At the HSE06@PBE level, ordered Ge0.5Si0.5O2 (P2_1) ((001) biaxial strain, ε = -0.75%) shows a calculated smallest direct gap of 5.928 eV.
At the revPBE level, a sheet of YCI shows a work function of 4.26 eV.
At the rev-vdW-DF2 level, LiAc4HgGe2 (R-3m) (remark: doubtful: it includes the strain energy of another functional's geometry) shows a formation energy of -0.44 eV/atom.
According to HSE06@PBE, a two-dimensional (2D) nanosheet of WMo2S6 (under an in-plane biaxial strain of +0.8%) has a calculated band gap of 2.33 eV.
According to PBEsol, BaSb2 (P2_1/m) (+1.2% strain applied along the [001] axis) has a calculated band gap of 0.00 eV.
At the PBEsol level, Mg4Ir10CoNiB4 (P4/m) ((001) biaxial strain, ε = -2.4%) shows a magnetic moment of 0.10 μB/atom.
According to GFN1-xTB (tight binding), SiC (P63/mmc) (at 8 GPa) (remark: doubtful: it relaxed to a cell whose proportions differ from the given one's by over 8%) has a lowest optical phonon at the zone centre (negative if imaginary) of 28.06 cm⁻¹.
At the PBE level, TiTaNbCo9 (P4mm) shows a density of states within about 0.4 eV of the Fermi level of 1.100 states/eV per atom.
According to PBE, ordered Al0.5In0.5N (Pm) (keeping the ScInN2 lattice) has a calculated band gap of 0.71 eV. When Al0.5In0.5N (alloy, wurtzite, P63mc) is measured, the optical gap is 2.56 eV (film, sputtered on sapphire, degenerate n-type 10^20-10^21 cm-3, Burstein-Moss shifted).
According to MACE-MPA-0 (machine-learned potential), CdGeN2 (P3m1) (+1% biaxial strain in the (10-10) plane) has an energy relative to the unstrained cell of 1.919 meV/atom and a mean in-plane stress, positive in tension of 2.200 GPa.
According to GFN1-xTB (tight binding), ordered Ge0.75Si0.25 (R3m) ((11-20) biaxial strain, ε = +1.2%) has an energy relative to the unstrained cell of 2.885 meV/atom and a mean in-plane stress, positive in tension of 1.607 GPa.
According to r2SCAN, CoGe2 (Cmce) has a volume of 14.1 Å³/atom.
According to GLLB-SC, YGa2AlN4 (Pm) has a calculated band gap of 3.19 eV.
According to PET-MAD-S 1.6 (machine-learned potential), NaRb3H4 (C2) has a formation energy of -0.20 eV/atom.
According to LDA, ordered ZnTe0.25Se0.75 (P-43m) (P = 8 GPa) (remark: doubtful) has a mean electronic relative permittivity of 8.180 and a long-wavelength refractive index (mean over directions) of 2.860.
At the PBE+D3 level, ZnO ([11-20] axis strained by +1.5%, remaining dimensions unchanged) shows an energy relative to the unstrained cell of 1.757 meV/atom and a uniaxial stress, positive in tension of 2.949 GPa.
According to PBEsol, Pt2AuAg (P2/m) has a density of states within about 0.2 eV of the Fermi level of 0.492 states/eV per atom.
At the r²SCAN+D3(BJ) level, LuYIn2O6 (Imm2) shows a formation energy of -2.77 eV/atom.
According to PBE+U, Na8Tl6Co2O9 (P-3) has a largest spin moment on one atom of 2.610 μB.
According to PBE, Si3Ge2C3 (Cmm2) has a longest distance from C to its first shell of neighbours of 2.083 Å.
At the SCAN level, LiCaMg2 (P4/mmm) (remark: doubtful) shows a density of states within about 0.2 eV of the Fermi level of 0.512 states/eV per atom.
According to HSE06@PBE, ordered AlP0.75As0.25 (Amm2) ((001) biaxial strain, ε = +2%) has a calculated smallest direct gap of 1.996 eV.
According to PBEsol, KAgTa2O6 (R32) (remark: without LO-TO splitting) has a highest zone-center phonon of 926 cm-1.
At the rVV10 level, SnTiS2Se2 (P3m1) ((0001) biaxial strain, ε = -0.5%) shows a lowest optical phonon at the zone centre (negative if imaginary) of 25.23 cm⁻¹.